Simulation summary

compound  space group  functional  result
NaHg2IO6  R-3  r2SCAN  valence-band hole effective mass within the ab plane 2.1 mₑ; effective hole mass along the crystallographic c axis 3.8 mₑ
YFeO3  P63/mmc  r2SCAN+U  valence-band hole effective mass within the ab plane 4.7 mₑ; effective hole mass along the crystallographic c axis 4.0 mₑ
Sr4Ti3MoO12  C2/m  r2SCAN+U  effective hole mass along the ab-plane normal 2.5 mₑ; hole effective mass along the b axis 2.6 mₑ; effective mass of holes in the a direction 3.6 mₑ
ZnSnO3  Pnma  r2SCAN  effective mass of holes in the a direction 3.9 mₑ; hole effective mass along the b axis 4.0 mₑ; effective hole mass along the crystallographic c axis 10 mₑ
Co3(C4O4)2(OH)2  C2/m  r2SCAN  [10−1] hole mass 1.6 mₑ; valence-band hole effective mass at an angle of 28° to the reciprocal axis c* 2.8 mₑ
NiMn2Ti3(PO4)6  R3  r2SCAN+U  valence-band hole effective mass within the ab plane 26 mₑ; effective hole mass along the crystallographic c axis 5.0 mₑ
1T-SnS2  -  r2SCAN+rVV10  valence-band hole effective mass within the ab plane 3.6 mₑ; effective hole mass along the crystallographic c axis 0.49 mₑ
FrTl4F5  C2/m  r2SCAN  hole effective mass along the b axis 0.93 mₑ; m* of holes at 2° from the normal to (100) 1.6 mₑ; mh* (2° from c) 2.5 mₑ
C11H10Cl2N2O4  P-1  r2SCAN+rVV10  m*h (21° off [101]) 4.9 mₑ; m*h (19° off [11−1]) 25 mₑ; m*h (17° off [1−1−1]) 48 mₑ
Ag2InAsTe4  I-4  r2SCAN+rVV10  valence-band hole effective mass within the ab plane 0.67 mₑ; effective hole mass along the crystallographic c axis 1.3 mₑ
(NH4)2Mn(SO4)F3  P21/c  r2SCAN+U+rVV10  hole effective mass at 7° from the a axis 3.0 mₑ; valence-band hole effective mass at an angle of 7° to the reciprocal axis c* 25 mₑ
Cs2NaSe2  C2/m  r2SCAN+rVV10  hole effective mass at 4° from the a axis 1.6 mₑ; hole effective mass along the b axis 7.5 mₑ; valence-band hole effective mass at an angle of 4° to the reciprocal axis c* 23 mₑ